Formula	Symmetry	Case	Theory	Remark	Result
VCoSi	F-43m	+2% biaxial strain in the (001) plane	PET-OMat-S (machine-learned potential)	-	strain-induced change in total energy 10.69 meV/atom; average of the two in-plane principal stresses (tension taken as positive) 6.416 GPa
monoclinic Co₂PtNiSi₄ (cobalt platinum nickel silicide)	Pm	-1% biaxial strain in the (001) plane	GFN1-xTB (tight binding)	doubtful: it relaxed to a cell whose proportions differ from the given one's by over 8%	strain-induced change in total energy 1.770 meV/atom; average of the two in-plane principal stresses (tension taken as positive) -2.204 GPa
monoclinic In₂GeSiO₇	Cm	-2% biaxial strain in the (001) plane	SevenNet-0 (machine-learned potential)	-	strain-induced change in total energy 5.168 meV/atom; average of the two in-plane principal stresses (tension taken as positive) -3.168 GPa
14H-silicon carbide	-	+1.6% uniaxial strain along [11-20]	DFT-PBEsol	-	strain-induced change in total energy 3.676 meV/atom; σ (uniaxial, tension positive) 7.103 GPa
cinnabar (HgS)	P3221	-2.25% biaxial strain in the (10-10) plane, other dimensions held	PET-MAD-S 1.6+D3(BJ) (machine-learned potential)	-	strain-induced change in total energy 5.834 meV/atom; average of the two in-plane principal stresses (tension taken as positive) -1.909 GPa
anatase (titanium dioxide)	-	-1% biaxial strain in the (001) plane	PET-MAD-S 1.6+D3(BJ) (machine-learned potential)	-	strain-induced change in total energy 2.061 meV/atom; average of the two in-plane principal stresses (tension taken as positive) -2.924 GPa
tetragonal nickel(II) oxide (NiO)	P4₂/mmc	-1% uniaxial strain along [100]	SevenNet-l3i5 (machine-learned potential)	-	strain-induced change in total energy 0.403 meV/atom; σ (uniaxial, tension positive) -1.098 GPa
In6GaAlN8	P3m1	-4.5% uniaxial strain along [0001]	DFT-PBEsol	-	strain-induced change in total energy 18.49 meV/atom; σ (uniaxial, tension positive) -8.625 GPa
Ga3N2P	P3m1	+2.4% biaxial strain in the (0001) plane	PET-OMAD-S (machine-learned potential)	-	strain-induced change in total energy 11.90 meV/atom; average of the two in-plane principal stresses (tension taken as positive) 5.527 GPa
Nb8AsP7	C2	+1.5% biaxial strain in the (001) plane, other dimensions held	DFT-PBE	-	strain-induced change in total energy 9.424 meV/atom; average of the two in-plane principal stresses (tension taken as positive) 6.297 GPa
wurtzite aluminum antimonide	-	+1% biaxial strain in the (11-20) plane	PET-OMat-S (machine-learned potential)	-	strain-induced change in total energy 1.793 meV/atom; average of the two in-plane principal stresses (tension taken as positive) 0.941 GPa
wurtzite gallium nitride	-	+1.5% uniaxial strain along [11-20]	vdW-DF-cx	-	strain-induced change in total energy 2.164 meV/atom; σ (uniaxial, tension positive) 3.801 GPa
orthorhombic HfZr₃O₈ (hafnium zirconium oxide)	Amm2	+1.5% uniaxial strain along [100]	DFT-PBEsol	-	strain-induced change in total energy 1.755 meV/atom; σ (uniaxial, tension positive) 3.532 GPa
orthorhombic Pb₄Ti₂Sb₂O₁₃	Imm2	+0.75% biaxial strain in the (100) plane	DFT-PBE	-	strain-induced change in total energy 0.972 meV/atom; average of the two in-plane principal stresses (tension taken as positive) 1.716 GPa
monoclinic In₃Al₂As₅ (indium aluminum arsenide)	Cm	+3% biaxial strain in the (100) plane, other dimensions held	MACE-MPA-0+D3(BJ) (machine-learned potential)	-	strain-induced change in total energy 20.84 meV/atom; average of the two in-plane principal stresses (tension taken as positive) 3.992 GPa
Si2N2O	Cmc21	-1.2% biaxial strain in the (010) plane	PET-OMAD-S (machine-learned potential)	-	strain-induced change in total energy 3.312 meV/atom; average of the two in-plane principal stresses (tension taken as positive) -3.648 GPa